DFT results

Within rev-vdW-DF2//r2SCAN+rVV10, H2 on 4H-SiC(0001) terminated by one H atom per surface Si atom (coverage 1.02 per nm², intact) (remark: not checked against measurements) is found to have an energy of adsorption, negative when adsorption is favorable of -0.03 eV.
Within transition-state theory with Eckart tunneling on ωB97M-V//ωB97X-D3(BJ), the gas-phase abstraction SiBr4 + GeH3 → SiBr3 + GeH3Br is found to have a common logarithm of the high-pressure limiting rate coefficient in cm³ molecule⁻¹ s⁻¹ at 100 °C of -20.1, a common logarithm of the high-pressure limiting rate coefficient in cm³ molecule⁻¹ s⁻¹ at 200 °C of -18.7, a common logarithm of the high-pressure limiting rate coefficient in cm³ molecule⁻¹ s⁻¹ at 300 °C of -17.7 and a common logarithm of the high-pressure limiting rate coefficient in cm³ molecule⁻¹ s⁻¹ at 400 °C of -17.0.
An O atom (bonded to H and C, and to In of the surface; donating an H bond to O) of intact adsorbed EtOH on clean bixbyite In2O3(111) surface (coverage 0.56 per nm²) was studied in r2SCAN+rVV10, where its interatomic distance between bonded O and H atoms equals 1.00 angstrom, its interatomic distance between bonded O and C atoms equals 1.44 angstrom, its adsorbate–surface O–In bond length equals 2.36 angstrom, its hydrogen-bond distance from the donated H to the O acceptor equals 1.73 angstrom and its height along the surface normal, measured from the adsorbate-free slab's topmost heavy atom equals 1.0 angstrom.
interstitial N at the coincidence interface of tetragonal MoSi2(110) with β-Si3N4(0001) (one solute atom per 0.53 nm², matched at 3:1 surface cells, rotated by 29.9°, Si3N4 strained by 3.1% and 2.8%) was studied in PBEsol (remark: the same calculation in r2SCAN missed its lab check; an idealized interface, with no sites tried inside the Si3N4; the fracture surfaces are metastable), where its effect of solute on work of separation, per solute atom, Rice-Wang (positive = cohesion-enhancing, negative = embrittling), MoSi2-side fracture surface carrying the solute equals -0.05 eV.
Interstitial Co in cubic BAs (space group F-43m) (in the lowest form on its migration path) was studied in PBEsol (remark: not checked against measurements), where its triply degenerate eigenvalue of the elastic dipole tensor (q = 0, > 0 for dilatation of the crystal) equals 6.4 eV.
A Hf atom (bonded to 1 N at 2.05 Å and 6 O at 2.05 to 2.51 Å; 0.3 Å into the amorphous SiO2 from the SiO2/HfO2 interface nearest the channel's lower face) in a stack of Si(001)/nitrided SiO2/HfO2 stack was studied in HSE06 ΔSCF (remark: atoms' shifts narrowly missed their lab check; one small model of the interface; a final state kept from drawing electrons into an empty level; the frozen core made Hf's shifts 21% too large in test molecules; includes this model's interface dipole), where its Hf 4f core-electron binding energy shift (ΔCEBE), with the a-HfO2 interior average set to zero equals 0.33 eV.
Within r2SCAN on HSE06 geometries, a Ga-on-Zr substitution paired with an O monovacancy in m-zirconia (charge 0, spin 1/2, on the O site with 3 Zr at a mean 2.09 Å, about C1 symmetry, nucleus: O with 1 Ga at 2.01 Å and 2 Zr at 2.04 to 2.07 Å, 3.67 Å from the atom with the most spin) (remark: this charge is never the stable one; in a test radical the isotropic part was over 25% off the all-electron value) is found to have an isotropic hyperfine interaction with the oxygen-17 nucleus of -23.3 MHz and an electron–nuclear dipolar coupling constant T for ¹⁷O (A∥ = A_iso + 2T) of -4.00 MHz.
the reaction Al(C2H5)3* → Al(C2H5)2* + C2H5* on Al-terminated RuAl(100) precovered with 2.5 (EtCp) per nm² (1.61 nm² cell) was studied in RPBE//rev-vdW-DF2 (remark: the barrier may be far too high, as the path may not begin at the reactant's lowest pose; the layer rearranges into a higher form than its reference, and a lower one may exist; the search may have missed a lower arrangement of the layer; no saddle, and the path may rise further; the reactant is unbound in this method, so this means little), where its peak energy of the proposed reaction pathway with respect to the adsorbed reactant equals 1.51 eV.
Within HSE06, a Ge-on-Al substitution paired with a Zn-on-Al substitution in wurtzite aluminum nitride (charge +1, spin 1/2, about C1 symmetry, nucleus: Al with 4 N at 1.86 to 1.90 Å, 1.9 Å from the atom with the most spin) (remark: the isotropic part lacks core polarization) is found to have a smallest-magnitude principal component of A(²⁷Al) of -22.6 MHz, a principal ²⁷Al hyperfine coupling of second-largest magnitude of -25.8 MHz and a principal ²⁷Al hyperfine coupling of largest magnitude of -26.5 MHz.
Within optB88-vdW//rev-vdW-DF2, SiH3CH3 adsorbed on Si-terminated IrSi(011) (axes b < a < c) precovered with 8.9 Cl per nm² (1.57 nm² cell) (remark: the same calculation in rev-vdW-DF2 missed its lab check on clean surfaces) is found to have an Ead (negative = bound) of -0.37 eV.
Within HSE06 ΔSCF on r2SCAN+rVV10 geometries, an F atom (bonded to C; F-C 1.40 Å; one of 2 alike) of intact adsorbed hexafluorobutadiene on bare GaAs (110) substrate (coverage 0.74 per nm²) (remark: its lab check passed, but had no case like this) is found to have a F 1s binding energy (referenced to the vacuum level of the adsorbate-free surface, calibrated to one measured line) of 690.80 eV.
Interstitial Cu in zinc-blende ZnS (space group F-43m) was studied in HSE06 + a hydrogenic model with r2SCAN's band mass (remark: a lower state may be missing; less sure for a partly filled d or f shell; the host's gap may be too narrow; this method missed its lab check), where its donor level (0/+) above Ev equals 3.34 eV and its donor level (0/+) below Ec equals 0.04 eV.
Within r²SCAN, an O atom (neighbours Zn at 1.95 Å (which has 4 O), Zn at 1.98 Å (4 O), In at 2.13 Å (5 O), In at 2.28 Å (5 O); 2.48 Å from the defect) at an O vacancy (charge 0; the missing O was bonded to 2 In and 2 Zn; nearest metals Zn at 1.7 Å, In at 1.9 Å, In at 2.3 Å, Zn at 2.3 Å and Zn at 2.9 Å) in a-InZnO (In:Zn = 1:5) (remark: not checked against measurements; a learned potential made the glass; it may ionize in a larger cell; with the core hole its sign may differ) is found to have an initial-state oxygen 1s core-electron binding energy minus its mean value in the film without defects of 0.39 eV and an initial-state O 1s core-level binding energy shift relative to the same atom in the defect-free structure of 0.59 eV.
An O atom (bonded to 3 In; 3.03 Å from the defect) at an O vacancy (charge +2; the missing O was bonded to 3 In; nearest metals In at 2.1 Å, In at 2.3 Å, In at 2.4 Å, In at 3.0 Å and In at 3.2 Å) in amorphous indium gallium zinc oxide with an atomic ratio of In:Ga:Zn = 5:1:6 was studied in HSE06 on r2SCAN geometries (remark: such values missed their lab check; a learned potential made the glass), where its nuclear quadrupole coupling constant C_Q of ¹⁷O equals 6.14 MHz.
a single Zn adatom on diamond(111), with one H on each top C atom was studied in r2SCAN+rVV10 (remark: this method missed its lab check on metal adatoms), where its atomic adsorption energy with respect to the isolated atom (negative means binding) equals -0.141 eV.
Within DD-r2SCAN, a S-on-O substitution paired with a Sc-on-Hf substitution in monoclinic hafnium oxide (space group P21/c) (in its lowest form at each charge) (remark: not checked against measurements) is found to have a transition level (−/+) above Ev of 2.75 eV, a pressure coefficient of the (+1/-1) transition level relative to the valence band maximum of -1 meV/GPa and a pressure dependence of the (+1/-1) level depth below EC, d(EC − ET)/dP of 9 meV/GPa.
Within HSE06, an O vacancy near the o-HfO2(100)/a-Al2O3 interface (2.8 Å into the orthorhombic HfO2 from interface 2, at a site bonded to 4 Hf) (remark: one site in one model; this method missed its lab check; includes rebonding) is found to have an unrelaxed -1 → -2 transition level above the valence band of orthorhombic HfO2 of 6.14 eV, a lattice relaxation energy following the vertical -1 → -2 transition of 0.56 eV, an unrelaxed -2 → -1 transition level above the valence band of orthorhombic HfO2 of 4.56 eV, a lattice relaxation energy following the vertical -2 → -1 transition of 1.03 eV and a mass-weighted displacement ΔQ between charge states -1 and -2 of 6.8 amu^½ Å.
The etch step *AsH + HF(g) → F (on 1 In) + *AsH-H (HF splitting its H-F bond; once the site has reacted with 1 HF) on adsorbate-free In0.5Ga0.5As(110) (1.46 nm² cell) was studied in r2SCAN+rVV10 (remark: the alloy is an ordered stand-in; charges from the smooth valence density), where its combined Bader charge of the atoms originally in the gas phase, with the products still adsorbed equals -0.80 e.
A Ga atom (neighbours O at 1.80, 1.81, 1.86 and 1.89 Å; nearest metal Ga at 2.96 Å) in a-GaZnO (Ga:Zn = 2:1) (defect-free, quenched sample 4) was studied in HSE06 ΔSCF on r2SCAN geometries (remark: not checked against measurements; a learned potential made the glass), where its Ga 2p XPS binding energy shift vs. the mean over Ga atoms in the defect-free film equals -0.03 eV.
Within HSE06 on r2SCAN geometries, an In atom (bonded to 4 O; to 5 O without the defect; 2.75 Å from the defect) at two interstitial H from a split H2 (charge 0; as one H on metal and a hydroxyl; the metals nearest to either H are In at 1.8 Å, Ga at 2.6 Å, In at 2.7 Å, In at 2.7 Å and In at 2.8 Å) in a-InGaO (In:Ga = 2:1) (remark: such values missed their lab check, which had only other elements; a learned potential made the glass) is found to have a ¹¹⁵In NQCC (C_Q) of -318 MHz.
Within rev-vdW-DF2, cleavage of iodine from surface-bound SiFI, with SiF and I both staying adsorbed, on Mo5Si3(110) terminated by silicon is found to have a silicon-iodine distance in the activated complex (bond being broken) of 2.75 angstrom, a magnitude of the imaginary frequency at the transition state in the rigid-slab approximation of 46 cm-1, a net adsorbate charge at the transition state from Bader analysis of -0.28 e and a change in forward activation energy on including zero-point energy of -0.01 eV.
Within HSE06, Cu on Ti's site in rutile TiO2 (space group P42/mnm) (net spin 2 μB at charge -1 and 1 μB at charge -2) (remark: depends on the cell's size) is found to have a double acceptor level (2−/−) above Ev of 0.89 eV and a double acceptor level (2−/−) below Ec of 2.53 eV.
non-polar orthorhombic (Pbcn) Hf0.5Zr0.5O2 with Sc on 12.5% of the cation sites and W on 6.25% of the cation sites (stress-free, one quasi-random Hf13Zr13Sc4W2O64 cell) was studied in HSE06 on r2SCAN+rVV10 geometries (remark: not checked against measurements), where its highest occupied level relative to that of the polar Pca2_1 phase, aligned at the anions equals -0.30 eV and its anion-aligned conduction band edge, with the polar Pca21 phase's conduction band edge as zero equals 0.24 eV.
Within rev-vdW-DF2, the reaction MoH2(EtCp)2* → MoH2(EtCp)* + (EtCp)* on Mo(110) (remark: this method missed its lab check; an adsorbate's ring lies on the surface, and has nearly left its metal; it probably has a faster way to split) is found to have an ETS − EIS, with the adsorbed reactant as initial state of 0.36 eV.
The band of the antisymmetric C-H stretch of CH3 bonded to Pt (6 modes per cell) at the reacting site after the step Pt(MeCp)Me3 → C9H15Pt* + H* (Pt(MeCp)Me3 dissociates at a C-H bond of the ring's methyl) on bare Ir(111) (1.0 nm² cell) was studied in r2SCAN+rVV10 (remark: such values missed their lab check in r2SCAN+rVV10; the product may have lower forms), where its harmonic frequency ω of the band's lowest-frequency mode equals 3094 cm-1 and its maximum harmonic wavenumber among the band's modes equals 3133 cm-1.
The reaction H2O(g) → OH* + H* (dissociative adsorption; OH goes to the Ga atom and H to the P atom) at the two atoms of one dimer (bare Ga and bare P) on clean GaP(001)-2×4 with mixed dimers (2.36 nm² cell) was studied in r2SCAN+rVV10 (remark: not checked against measurements), where its energy change on reactant adsorption (adsorbed minus separated) equals -0.61 eV and its reaction energy relative to the separated reactants equals -0.82 eV.
Within r²SCAN, an H atom (neighbours Ga at 1.55 Å (which has 3 O); nearest O at 2.55 and 2.60 Å) at an O vacancy holding two H (charge 0; as two H on metals; the missing O was bonded to 2 Ga and 1 Zn; nearest metals Ga at 1.8 Å, Ga at 2.4 Å, Zn at 2.6 Å, Ga at 3.0 Å and Ga at 3.6 Å) in amorphous indium gallium zinc oxide with an atomic ratio of In:Ga:Zn = 1:4:1 (remark: such values missed their lab check, which had only other elements; a learned potential made the glass; includes a lasting rearrangement of the glass) is found to have a NQCC C_Q for ²H of 0.079 MHz and a quadrupolar asymmetry parameter ηQ of 0.06.
S trapped at a vacancy of Ti in Ti2N (space group P42/mnm) (S next to 5 Ti and 4 N) was studied in RPBE on rescaled r2SCAN geometries (remark: not checked against measurements; the lowest interstitial has a host atom off its site, which may take a high barrier to reach; in the undisturbed crystal it would dissolve less, bind to vacancies more strongly and perhaps move faster), where its ZPE-uncorrected E_bind(S_i–vacancy) with attraction taken as positive equals 1.30 eV and its vacancy trap binding energy for the sulfur interstitial (attraction positive, r2SCAN ZPVE included) equals 1.32 eV.
Within ωB97M-V//ωB97X-D3(BJ), the gas-phase reaction NbCl5 + HBr → NbBrCl4 + HCl (remark: this method missed its lab check on transition metals' reaction enthalpies) is found to have a reaction enthalpy ΔHr (298 K) of 0.7 kJ mol⁻¹, a Gibbs free energy change for the reaction at 100 °C and 1 bar of -2.0 kJ mol⁻¹, a Gibbs free energy change for the reaction at 200 °C and 1 bar of -2.7 kJ mol⁻¹, a Gibbs free energy change for the reaction at 300 °C and 1 bar of -3.3 kJ mol⁻¹ and a Gibbs free energy change for the reaction at 400 °C and 1 bar of -4.0 kJ mol⁻¹.
the reaction HfCp2(NH)* → HfCp2N* + H* on Hf/N-terminated HfN(100) was studied in optB88-vdW//rev-vdW-DF2 (remark: this method puts whole depositions too far uphill; an adsorbate's ring lies on the surface, and has nearly left its metal), where its energy of reaction with all species adsorbed separately equals 0.11 eV.
Within r2SCAN+rVV10, a 5-atom Co cluster on α-cristobalite SiO2(101) with 4.9 Cl per nm² (remark: this method missed its lab check; reactions weren't searched for, so a lower one may exist) is found to have an energy of the surface-bond-breaking configuration relative to the lowest-energy intact configuration of -4.49 eV.
the aqueous oxidation of the Si-H bond of Si(SiH3)(OH)2-H (a cluster model of silicon) by peracetic acid (3 further explicit waters, etchant at 1 mol/L, multistep oxidation) was studied in PBE0-D3(BJ)/SMD//B3LYP-D4 (remark: this method missed its lab check; the change with temperature is unreliable), where its decadic logarithm of the Eyring–Polanyi rate per bond in s⁻¹ at 80 °C with etchant at 1 mol dm⁻³ equals -0.5.